First-principles data

Task: estimate the HSE06-D3//r2SCAN+rVV10 result for SiH₄ adsorbed on the clean anatase TiO₂(001) surface (coverage 0.78 per nm², intact) (remark: not checked against measurements; the real surface's reconstruction is left out; at best metastable, as a reacted form is lower in r2SCAN+rVV10).
Answer: Ead (negative values indicate attraction to the surface) -1.41 eV

Q: What does r2SCAN+rVV10//rev-vdW-DF2 give for the dissociation of adsorbed CHCHCHCHC into adsorbed CHCCHCHC and H on Ru(101̄1) (remark: not checked against measurements)?
A: The ΔE of reaction with adsorbates at infinite separation is -0.09 eV.

Q: What does HSE06 on r2SCAN geometries give for an In atom (bonded to 5 O; 2.95 Å from the defect) at an O vacancy holding two H (charge +2; as one H on metal and a hydroxyl; the missing O was bonded to 4 In; nearest metals In at 2.1 Å, In at 2.5 Å, In at 2.8 Å, In at 2.9 Å and In at 3.5 Å) in a-In₂O₃ (remark: such values missed their lab check, which had only other elements; a learned potential made the glass)?
A: The C_Q(¹¹⁵In) is 294 MHz.

Task: estimate the a collision-limit estimate on CCSD(T)//PBE0-D3(BJ) result for the gas-phase reaction WF4Cl2 → WF3Cl2 + F (remark: not checked against measurements).
Answer: log₁₀ of the upper-bound high-pressure-limit rate coefficient in s⁻¹ at 200 °C -27.9, log₁₀ of the upper-bound high-pressure-limit rate coefficient in s⁻¹ at 300 °C -19.8 and log₁₀ of the upper-bound high-pressure-limit rate coefficient in s⁻¹ at 400 °C -14.1

Q: What does LAK on r2SCAN geometries give for an O atom (bonded to 2 In and 2 Zn; 2.63 Å from the defect) at an O vacancy (charge 0; the missing O was bonded to 2 Ga and 1 Zn; nearest metals Ga at 1.4 Å, Ga at 1.4 Å, Zn at 2.1 Å, In at 3.1 Å and Zn at 3.2 Å) in amorphous oxide with a metal composition of In:Ga:Zn = 1:1:2 (remark: such values missed their lab check; a learned potential made the glass)?
A: The oxygen-17 quadrupolar coupling C_Q is 1.83 MHz.

Task: estimate the r2SCAN+rVV10 result for a 4-atom Ir cluster on bare β-Si3N4(0001) (lowest flat-lying form) (remark: the surface is metastable, as it has a lower form).
Answer: shortest Ir-Ir internuclear distance in the cluster 2.36 Å, closest contact with a surface N atom 1.96 Å, qB(cluster) -0.93 e, net spin magnetization of the cluster by Hirshfeld partitioning 1.7 μ_B and cluster–support adhesion energy, E_adh (gas-phase cluster fixed in the adsorbed geometry as reference, positive for binding) 14.12 eV

Q: What does DLPNO-CCSD(T)/CBS//B3LYP-D4 plus ωB97M-V/SMD solvation give for the aqueous oxidation of the Si-Si bond of SiH2(SiH3)-SiH3 (a cluster model of silicon) by H2O2 (3 further explicit waters, etchant at 1 mol/L, multistep oxidation) (remark: this method missed its lab check)?
A: The activation free energy at 25 °C (largest rise from the reactants or any earlier minimum) is 140.4 kJ mol⁻¹ and the base-10 logarithm of the per-bond Eyring rate in s⁻¹ at 25 °C and an etchant concentration of 1 mol L⁻¹ is -11.8.

Task: estimate the HSE result for an O vacancy in amorphous InGaZnO4 (cooled at 3 K/ps) (168-atom sample no. 8) (remark: a learned potential made the glass; not checked against measurements; the RPA puts such levels lower in energy; corrected for the glass's own relaxation).
Answer: EC − ε(+2/0) with each charge state at its lowest-energy site -0.24 eV

Q: What does a mean-field microkinetic model on rev-vdW-DF2 (worse than guessing on published processes) give for thermal atomic layer deposition of Mo on Mo(110) from MoO₂Cl₂ and NH₃, with MoO₂Cl₂ dosed first (doses: 10 Pa for 2 s then 100 Pa for 10 s, with 5 s purges) (remark: this model missed its lab check; saturation is unsure, as dense layers rebuild the surface; no growth of Mo, with solid MoO2 favoured; that may be false, as this functional puts deposition too far uphill)?
A: The net growth per cycle (GPC) of Mo at 400 °C is 0.00 atoms/nm².

Q: What does transition-state theory on r2SCAN+rVV10 give for the reaction AlMe2(OiPr) → C5H12AlO* + H* (by C-H scission; AlMe2(OiPr) = isopropoxodimethylaluminium) at a full inhibitor layer of butanethiol (bound by BuSH → C4H9S* + ½ H2; 6.1 per nm²), less one molecule per cell, on bare Cu(111) slab (1.48 nm² cell, gas at 10 Pa) (remark: not checked against measurements; an unconfirmed saddle; assumes that the H is carried off; the inhibitors move aside, over an unknown barrier; with estimated vibrations)?
A: The log10 of the net rate per site in s⁻¹ at 150 °C, ignoring competing reactions is -7.2, the log10 of the net rate per site in s⁻¹ at 250 °C, ignoring competing reactions is -6.1 and the log10 of the net rate per site in s⁻¹ at 350 °C, ignoring competing reactions is -5.3.

Q: What does transition-state theory on HSE06-D3(BJ)//r2SCAN+rVV10 with a ωB97M-V cluster correction give for the etch step (*O)SiF3 + Cl2(g) → *OCl + SiClF3(g) (Cl2 breaking the last Si-O back bond; once the site has reacted with 1 HF) on hydroxylated α-quartz SiO₂(0001) (9.7 geminal silanols/nm²) (1.44 nm² cell) (remark: r2SCAN+rVV10 missed its lab check on barriers; a lower path may exist)?
A: The log10 of the reaction rate per free site in s⁻¹ from the gas phase at 1 Torr and 25 °C is -57.4, the log10 of the reaction rate per free site in s⁻¹ from the gas phase at 1 Torr and 250 °C is -32.1, the log10 of the reaction rate per free site in s⁻¹ from the gas phase at 1 Torr and 600 °C is -18.4, the log₁₀[k(25 °C)/s⁻¹] for reaction from the adsorbed complex is -50.7 and the log₁₀[k(250 °C)/s⁻¹] for reaction from the adsorbed complex is -24.2.

Task: estimate the r2SCAN-D4//ωB97X-D3(BJ) result for the gas-phase dissociation Pt(CO)2(PH3) → Pt(CO)2 + PH3 (remark: not checked against measurements).
Answer: bond cleavage energy at 0 K 1.04 eV

Q: What does r2SCAN on HSE06 geometries give for Al on Zn's site next to a vacancy of Zn in wurtzite ZnO (P63mc) (charge +1, spin 1, about Cs symmetry, nucleus: Zn with 4 O at 1.94 to 2.00 Å, 2.0 Å from the atom with the most spin, mean of 2 alike, the higher in isotropic coupling's size of 2 such) (remark: the isotropic part lacks core polarization)?
A: The ⁶⁷Zn isotropic hyperfine interaction A_iso is -10.6 MHz and the ⁶⁷Zn dipolar hyperfine coupling T (A∥ = a_iso + 2T) is -1.26 MHz.

Q: What does LDA on PBEsol geometries give for aluminum atoms randomly occupying platinum lattice sites in AlPt (P2₁3) (6.2 per 100 lattice sites, or 12% of the Pt sites)?
A: The DOS at EF is 0.25 states/(eV atom).

Task: estimate the transition-state theory on RPBE//r2SCAN+rVV10 result for the reaction GeCl2(g) → GeCl2* (addition to dangling bonds; the Ge atom bridges the two sites) at the two atoms of one dimer (bare Si and bare Si) on otherwise H-terminated Si(001)-(2×1) (2.36 nm² cell) (remark: r2SCAN+rVV10 missed its lab check on barriers; a barrierless path may exist; a lower path may exist).
Answer: log10 of the reaction rate per free site in s⁻¹ from the gas at 1 Torr and 1000 °C 1.9, lg(k/s⁻¹), adsorbed state → TS, at 400 °C 3.5, lg(k/s⁻¹), adsorbed state → TS, at 600 °C 5.7, lg(k/s⁻¹), adsorbed state → TS, at 800 °C 7.0 and lg(k/s⁻¹), adsorbed state → TS, at 1000 °C 7.9

Task: estimate the RPBE//rev-vdW-DF2 result for the (111) surface of TiSi (Pnma) (outer planes as cut: Si/Ti/Ti/Si at depths of 0.0/0.3/0.5/0.8 Å, axes: 6.5 × 3.6 × 5.0 Å) (remark: not checked against measurements).
Answer: work function Φ 3.94 eV

Task: estimate the r2SCAN molecular dynamics result for the recoil ejection of OH from the surface of aminated monoclinic HfO2(001), with 3.8 bridging NH2 and 3.8 bridging OH per nm² (kick along the outward normal to the group OH as a whole, which has 2 O-Hf bonds to the surface and whose O lies 1.69 Å below the highest atom, 1.06 nm² cell at 0 K, one trajectory after a recoil of 8.422 eV).
Answer: normal kinetic energy of OH at 5.57 fs 7.73 eV, normal kinetic energy of OH at 11.5 fs 6.22 eV, normal kinetic energy of OH at 18.05 fs 4.80 eV, normal kinetic energy of OH at 24.18 fs 3.88 eV, normal kinetic energy of OH at 32.19 fs 3.00 eV and normal kinetic energy of OH at 41.8 fs 2.29 eV

Q: What does RPBE//r2SCAN+rVV10 give for the reaction Hf(HCOO)3* + F* → Hf vacancy + HfF(HCOO)3(g) at a top Hf atom (originally bonded to already come out onto the surface, 6.3 Å from its site, and has 6 F) on fluorinated m-HfO₂(1̄11), F areal density 18.3 × 10¹⁴ cm⁻² (in a rebuilt form of the surface, 1.31 nm² cell) (remark: not checked against measurements; the surface has many rebuilt forms, and lower ones may exist; the surface is metastable, as it has a lower form)?
A: The energy change on desorption of the etch product is 0.59 eV.

Q: What does HSE06 on r2SCAN+rVV10 geometries give for B+Y co-substituted AlN in the zinc blende structure (cation site fractions: B 12.5%, Y 12.5%) (stress-free, one quasi-random Al36B6Y6N48 cell) (remark: this method missed its lab check)?
A: The calculated bandgap (counting any defect levels) is 3.37 eV.

Task: estimate the TASK on r2SCAN geometries result for 3C-SiC (space group F-43m) doped with 1.8×10²¹ cm⁻³ Al occupying 3.7% of the C sites (periodic array of neutral dopants, at the undoped r2SCAN lattice, no spin-orbit coupling) (remark: not checked against measurements; one dopant per cell can't show mixed charge states).
Answer: ratio of free-carrier concentration in the host bands to dopant concentration 0.00

Task: estimate the binary-encounter-Bethe (BEB) theory on Hartree-Fock orbitals with an ωB97M-V threshold result for gaseous PCl (name: phosphorus monochloride) (remark: not checked against measurements).
Answer: k_ion (Maxwellian electrons, kBT = 2 eV) 3e-16 m³/s, k_ion (Maxwellian electrons, kBT = 3 eV) 2.1e-15 m³/s, k_ion (Maxwellian electrons, kBT = 5 eV) 1.2e-14 m³/s and k_ion (Maxwellian electrons, kBT = 10 eV) 5.5e-14 m³/s

Q: What does rev-vdW-DF2 give for CH₃Br* dissociation to CH₃* + Br* on the TiN(100) surface exposing both N and Ti (remark: not checked against measurements)?
A: The ΔE of reaction with adsorbates at infinite separation is -1.44 eV.

Q: What does r2SCAN+rVV10//rev-vdW-DF2 give for the reaction cyclo[CCHCCHCH]* → CHCCHCHC* on N-terminated ε-TaN(10-11) (remark: not checked against measurements)?
A: The ΔE of reaction with adsorbates at infinite separation is -0.28 eV.

Task: estimate the r2SCAN+rVV10 result for the reaction Si-N + CH3OH → Si-OCH3 + H-N of one molecule with one Si-N bond in hydrogenated amorphous SiCN with 39 atomic percent hydrogen (simulated as Si₃₆N₂₂C₂₈H₅₄) (at one 1.76 Å bond picked as typical, with the attacked Si bonded to 4 N, and the leaving N to 1 H and 2 Si at angles of 112° and 113° to the bond, in the product) (remark: the glass is a bond-switching model; other bonds change too).
Answer: Bader charge on Si at the site of attack 3.10 e, Bader charge q(N) of the leaving atom -1.60 e, q_Bader(O of the molecule) -1.44 e and QTAIM charge of the transferred H atom 0.41 e

Q: What does r2SCAN+rVV10 give for pseudomorphic V/Cu(111) (2 monolayers)?
A: The work function is 5.46 eV, the shortest distance between the first layer and substrate Cu atoms is 2.63 Å, the Bader charge q per atom, first atomic layer is 0.25 e, the unsigned Hirshfeld spin moment per atom in the outermost layer is 0.00 μ_B and the top-layer d-band center, εd − EF is 0.70 eV.

Task: estimate the scalar-relativistic r2SCAN result for a two-atom system of uncharged Zn and Ge in free space (lowest electronic state found, relative to the separate atoms) (remark: not checked against measurements).
Answer: interatomic potential at 2 Å -0.261 eV and interatomic potential at 2.2 Å -0.890 eV

Task: estimate the HSE result for wurtzite Al0.75Sc0.25N with Be on 18.8% of the cation sites and compensating vacancies on 6.25% of the N sites (stress-free, one quasi-random Al27Sc12Be9N45 cell) (remark: the same calculation in r2SCAN+rVV10 missed its lab check).
Answer: electronic dielectric constant in the basal plane 4.56 and high-frequency dielectric constant parallel to the c axis 4.77

Q: What does r2SCAN+rVV10 give for a C atom (bonded to 3 H and N; one of 8 alike) of gaseous tetrakis(dimethylamido)titanium (Ti(NMe2)4) (isolated molecule)?
A: The minimum C–H bond length is 1.09 Å, the largest bonded C–H distance is 1.10 Å and the length of the C–N bond is 1.44 Å.

Q: What does HISS give for an O vacancy in monoclinic zirconium dioxide (on the O site with 4 Zr neighbours at a mean 2.21 Å, net spin 1 μB at charge +1 and 0 μB at charge 0, in a metastable form at charge +1) (remark: such values missed their lab check)?
A: The Franck–Condon energy EFC in final charge state +1, from the ground-state geometry of initial charge state 0 is 0.96 eV, the mean number of phonons emitted (Huang–Rhys factor) on relaxing in charge state +1 from the charge 0 geometry is 22, the ħΩ (charge +1, +1/0 configuration coordinate) is 36 meV, the Franck–Condon energy EFC in final charge state 0, from the ground-state geometry of initial charge state +1 is 0.95 eV, the mean number of phonons emitted (Huang–Rhys factor) on relaxing in charge state 0 from the charge +1 geometry is 21 and the ħΩ (charge 0, +1/0 configuration coordinate) is 37 meV.

Task: estimate the optB88-vdW//rev-vdW-DF2 result for the dissociation of adsorbed CH₂N into adsorbed HCN and H on Ir(111) (remark: the same calculation in rev-vdW-DF2 missed its lab check; the saddle is mainly another motion than the bond's breaking).
Answer: Ea from the adsorbed reactant 1.06 eV

Task: estimate the r2SCAN+rVV10 result for Hf(NEtMe)4 adsorbed on bare W(110) (coverage 0.67 per nm², intact).
Answer: surface deformation energy 0.51 eV, deformation energy of the adsorbate 1.81 eV, ΔE_int of the deformed adsorbate and slab -6.20 eV and nonlocal dispersion component of E_ads -1.64 eV

Q: What does RPBE//r2SCAN+rVV10 give for the reaction NH2* + H* → NH3(g) (recombinative desorption) at two neighbouring top atoms (Ga-NH2 and Ga-H) on otherwise H-covered GaN(0001) (H on three top atoms in four, 1.05 nm² cell) (remark: r2SCAN+rVV10 missed its lab check on barriers; the surface rearranged as it relaxed)?
A: The activation energy Ea is 1.40 eV, the Ea,rev (from adsorbed products) is 0.50 eV and the overall kinetic barrier for reaction and desorption (largest cumulative climb between any state and a later one) is 2.05 eV.